Q: What does PET-OMat-S (machine-learned potential) give for Ir4CuGa3 (I4/mmm)?
A: The bulk modulus B0 is 219 GPa.

Task: estimate the DFT-r2SCAN result for a (001)-oriented LaRhBN surface (P4/nmm) (t_film = 22.4 Å).
Answer: average nearest-neighbor distance ⟨dNN⟩ 1.928 Å, distance between the top and bottom atomic planes of the slab 20.01 Å and minimum nearest-neighbour distance 1.440 Å

Q: What does DFT-r2SCAN give for a Zn-on-Pd substitution (site 3 of 4) in Zr2Pd9Ag (P4/mmm) (1 out of 18)?
A: The density of states N(E) averaged over approximately EF ± 0.4 eV is 0.340 states/eV per atom.

Q: What does DFT-r2SCAN give for Mg15PbGe8 (I-4m2)?
A: The density of states N(E) averaged over approximately EF ± 0.4 eV is 0.239 states/eV per atom.

Q: What does DFT-r2SCAN give for a Sc-on-Y substitution (15-fold site) in Y2Co12P7 (P-6) (1 out of 4)?
A: The substitution energy is -0.08 eV.

Task: estimate the DFT-r2SCAN result for Sc2TiAs3 (I4/mmm).
Answer: volume per atom 19.4 Å^3/atom

Q: What does DFT (LDA) give for a nanosheet of ZrS3?
A: The CBM depth below vacuum is 5.16 eV.

Task: estimate the DFT-PBEsol result for perovskite YScO3.
Answer: calculated bandgap 4.51 eV
Measurements on YScO3 (amorphous) find a band gap of 6.0 eV (film).

Task: estimate the LAK result for a (010)-oriented MgTe surface (Pmmn) (t_film = 7.0 Å).
Answer: ionization potential 5.79 eV

Task: estimate the HLE16 result for a (100)-oriented Cs2NiBr5 surface (I4mm) (t_film = 18.8 Å).
Answer: maximum local spin moment 0.699 μB

Q: What does DFT-HSE06 give for a (110)-oriented ordered CoGa0.5Al0.5 surface (Fm-3m) (t_film = 10.0 Å) (remark: doubtful: the cells may be in different spin or electronic states, so their differences needn't come from the stated change)?
A: The work function Φ is 4.76 eV.

Q: What does DFT (LDA) give for a (001) surface slab of Pd2Ni (around 12 Å thick, {110} surface in the parent cubic setting, substitutional Pt on the outermost Pd sites)?
A: The density of states N(E) averaged over approximately EF ± 0.2 eV is 1.820 states/eV per atom, the spin polarisation in the vicinity of the Fermi level is -59.31 % and the maximum local spin moment is 0.862 μB.

Task: estimate the DFT-HSE06 result for a Sb-on-Si substitution in Y2PtSi3 (P6/mmm) (1 out of 12).
Answer: density of states N(E) averaged over approximately EF ± 0.4 eV 0.264 states/eV per atom

Task: estimate the DFT-PBEsol result for HfPd5In4 (P4/mmm).
Answer: second-order elastic constant C33 164.1 GPa, second-order elastic constant C44 47.78 GPa, Hill-averaged Poisson ratio 0.378, isotropic aggregate VP 4.048 km/s, shear sound speed (polycrystalline) 1.795 km/s and elastic-constant Debye temperature TD 232.8 K

Task: estimate the vdW-DF2 result for a Co-on-Ni substitution (site 1 of 3) in MnFe3Ni3 (R3m) (8.33% Co-doped).
Answer: density of states N(E) averaged over approximately EF ± 0.4 eV 1.498 states/eV per atom, spin polarisation in the vicinity of the Fermi level -15.86 %, total spin magnetic moment of the cell 20.33 μB and maximum local spin moment 1.770 μB

Task: estimate the DFT-HSE06 result for Ba4SrAu2O8 (I4/mmm).
Answer: calculated largest spacing between adjacent energy levels near the Fermi level 2.804 eV and calculated E_gap (HOMO-LUMO) 2.804 eV